{"formula": "α-cristobalite SiO₂(101) slab bearing 4.9 single silanols (≡Si-OH) per square nanometer of surface", "case": "band of the antisymmetric Si-O stretch of O bonded to two Si (one mode per cell) at the reacting site before the step O-SiMe3* + AlCl3 → O-AlCl2* + SiMe3Cl (earlier: SiMe3(NMe2) binds at O-H and loses NMe2 as HNMe2), cell area 1.6 nm²", "xc": "rev-vdW-DF2", "remark": "not checked against measurements", "infrared intensity (per cell, field normal to the surface) [km/mol]": 400}